Ag substituting for Cd in MgCdZn2O4 (Pm) (1 in 4) was studied in PBE, where its net spin magnetization integrated over the cell equals 0.999 μB and its largest single-site spin moment (m_max) equals 0.285 μB.
The (100) surface plane of orthorhombic InAl₂PAs₂ (Imm2) (thickness t = 8.2 Å) was studied in rSCAN, where its electron affinity χ equals 4.11 eV.
Within r2SCAN, monoclinic HfTi₂VO₈ (P2/m) is found to have a theoretical band gap of 0.35 eV.
A neutral Hf-on-Zr antisite (4-fold site) in HfZr2TiO8 (I-4) (24-atom cell, from the pure elements) was studied in PBE (remark: doubtful: it includes the strain energy of another functional's geometry), where its defect formation enthalpy ΔHf equals 0.02 eV.
A neutral Bi vacancy in a sheet of BiSbTe3 (20-atom cell) was studied in revPBE+D3(BJ) (remark: doubtful: the cell, or its vacuum, may be too small for this result), where its WF equals 4.48 eV.
A neutral Ru vacancy in RuO2 (P42/mnm) (under +1% of biaxial strain in the (001) plane, 24-atom cell) was studied in BLYP, where its D(E) averaged from about 0.4 eV below to about 0.4 eV above EF equals 0.537 states/eV per atom.
Within LDA, the (010) surface plane of orthorhombic RuNiSi₂ (Pmn2₁) (thickness t = 10.9 Å) (remark: doubtful: it includes the strain energy of another functional's geometry) is found to have a surface energy σ of 3.22 J m-2.
monoclinic AuIn₄ (C2/m) was studied in PET-OMat-S (machine-learned potential), where its formation energy per atom equals -0.09 eV/atom.
Within PBE, a neutral arsenic vacancy (V_As) in tetragonal CuMnAs (supercell of 24 atoms) is found to have a D(E) averaged from about 0.4 eV below to about 0.4 eV above EF of 0.441 states/eV per atom, a spin polarization near the Fermi level of 4.96 %, a net spin magnetization integrated over the cell of 0.345 μB and a largest single-site spin moment (m_max) of 3.924 μB.
Within MACE-MPA-0 (machine-learned potential), monoclinic Co₆Ni₂Si₃Ge (Pm) is found to have a mean atomic volume of 10.9 Å³ per atom.
Within SevenNet-0 (machine-learned potential), a neutral oxygen vacancy (V_O) in tetragonal hafnium oxide (Hf-rich chemical potentials, 24 atoms per supercell, biaxial ε∥ = +2.25% in (001)) is found to have a defect formation enthalpy ΔHf of 1.67 eV.
rhombohedral TiAlO₃ (R3c) was studied in BLYP, where its magnetic moment per atom equals 0.20 μ_B/atom.
Within PBE, monoclinic Zr₂Pt₂Si₃Ge (Pm) is found to have a theoretical band gap of 0.00 eV.
Within PBEsol, a neutral oxygen interstitial defect (Oᵢ) in tetragonal ZrTaC₂ (P4/mmm) (supercell of 32 atoms) is found to have a D(E) averaged from about 0.4 eV below to about 0.4 eV above EF of 0.257 states/eV per atom.
A 2D form of monoclinic SnSSe (C2/m) (layer count 1) was studied in HSE06@PBE, where its IP equals 6.61 eV.
Within TPSS, a sheet of BN (Fmm2) (3 layers) is found to have an electron affinity χ of 1.71 eV. In the lab, BN (cubic, F-43m) shows an electron affinity of -0.3 eV.
Within SevenNet-l3i5 (machine-learned potential), monoclinic Hf₄TeS₃O₂₀ (Pm) is found to have a formation energy per atom of -2.17 eV/atom.
Within PBE, the (100) surface plane of tetragonal TaZrCu (I4mm) (thickness t = 7.2 Å) is found to have a D(E) averaged from about 0.2 eV below to about 0.2 eV above EF of 1.043 states/eV per atom.
Within LDA, the (001) surface of α-MoSi2 (I4/mmm) (3.9 Å film) is found to have a WF of 4.66 eV. Experimentally, MoSi2 (I4/mmm) has a work function of 4.73 eV.
A 2D form of orthorhombic zirconium pentatelluride (Cmcm) (layer count 1) was studied in PBE+D3(BJ), where its formation energy per atom equals -0.37 eV/atom.
The (0001) surface plane of β-germanium nitride (thickness t = 4.6 Å) was studied in HSE06, where its electron affinity χ equals 5.37 eV.
Within PBE, a neutral indium-on-gallium antisite defect (In_Ga) in trigonal In₂GaAlN₄ (P3m1) (relative to the pure elements, supercell of 32 atoms) is found to have a defect formation enthalpy ΔHf of 1.09 eV.
Within PBEsol, the (110) surface of Ba3ZnP2S (P4/mmm) (9.9 Å film) (remark: doubtful: it includes the strain energy of another functional's geometry) is found to have a surface energy σ of 0.45 J m-2.
The (100) surface plane of tetragonal TiVO₄ (P4̄2₁m) (thickness t = 6.8 Å) was studied in PBEsol (remark: doubtful), where its D(E) averaged from about 0.2 eV below to about 0.2 eV above EF equals 0.299 states/eV per atom and its spin polarization near the Fermi level equals 72.26 %.
A neutral tantalum-on-tungsten antisite defect (Ta_W) in cubic TaW (Pm3̄m) (supercell of 32 atoms) was studied in PBE, where its D(E) averaged from about 0.4 eV below to about 0.4 eV above EF equals 0.762 states/eV per atom.
Within PBE, a phosphorus-on-carbon substitution (P_C) (site 1 of 6) in trigonal SnSi₅C₆ (P3m1) (sublattice concentration 1/18) is found to have a cell length a of 3.212 Å, a lattice constant c of 15.81 Å, an average bond length at the dopant site (4 nearest neighbors) of 2.207 Å and a volume change per atom of 3.125 %.
Within PBE+U, BaReO3 (R-3m) (under +1.5% of biaxial strain in the (111) plane (on the ordered crystal's own axes)) is found to have a D(E) averaged from about 0.4 eV below to about 0.4 eV above EF of 0.591 states/eV per atom.
A neutral H interstitial in MgZnO2 (R-3m) (28-atom cell) was studied in PBEsol, where its maximum displacement of a host atom from its unrelaxed position equals 0.227 Å.
Within SevenNet-0 (machine-learned potential), the (010) surface of FeSb2 (Pnnm) (6.4 Å film) is found to have a surface energy σ of 0.92 J m-2.
L12 Ag₃Au was studied in PBE, where its density equals 12.11 g cm⁻³, its cell length a equals 4.148 Å, its mean nearest-neighbour (NN) distance of gold for a coordination number of 12 equals 2.933 Å and its mean nearest-neighbour (NN) distance of silver for a coordination number of 12 equals 2.933 Å.
Within r2SCAN, orthorhombic Zn₃CdSe₂STe (Pmm2) is found to have a theoretical band gap of 1.36 eV.
A neutral tin vacancy (V_Sn) (site 3 of 3) in rhombohedral Sn₃Si₂ (R3̄m) (supercell of 30 atoms) was studied in PBEsol, where its D(E) averaged from about 0.4 eV below to about 0.4 eV above EF equals 0.231 states/eV per atom.